Computed values

## TiRhBe2 (Fm-3m)
DFT (r2SCAN) results
ρ_calc: 6.20 g/cc
energy relative to competing phases: 112 meV atom⁻¹
E_coh: 4.93 eV/atom
DOS at EF: 0.35 per eV per atom

## Ac3GeBr3 (Pm-3m)
r2SCAN+rVV10 results
ρ_calc: 6.51 g/cc
energy relative to competing phases: 86 meV atom⁻¹
E_coh: 4.47 eV/atom
DOS at EF: 0.37 per eV per atom

## SiS2 (Pna21)
DFT (r2SCAN) results
ρ_calc: 2.30 g/cc
energy relative to competing phases: 49 meV atom⁻¹
E_coh: 4.24 eV/atom
measured: SiS2 (Ibam): density 2020 kg/m³ (298 K), cohesive energy 4.21 eV per atom (heats of formation)

## CsHgAs (Cmcm)
DFT (r2SCAN) results
ρ_calc: 5.68 g/cc
energy relative to competing phases: 11 meV atom⁻¹
E_coh: 1.78 eV/atom

## YHI2 (P6_3/mmc)
r2SCAN+D4 results
ρ_calc: 5.28 g/cc
energy relative to competing phases: -46 meV atom⁻¹

## Ag3PS4 (I-42m)
DFT (r2SCAN) results
ρ_calc: 4.62 g/cc
energy relative to competing phases: 14 meV atom⁻¹
E_coh: 3.23 eV/atom

## Cs2Li2ZrPo4 (C2/m)
DFT (r2SCAN) results
ρ_calc: 6.11 g/cc
energy relative to competing phases: 13 meV atom⁻¹
E_coh: 3.12 eV/atom

## LaBe2Ga2 (I4/mmm)
DFT (PBEsol) results
ρ_calc: 5.95 g/cc
DOS at EF: 0.27 per eV per atom